{"compound": "Al5Ag3Ca2", "space_group": "Ibam", "method": "r²SCAN", "states at the Fermi level [per eV per atom]": 0.41}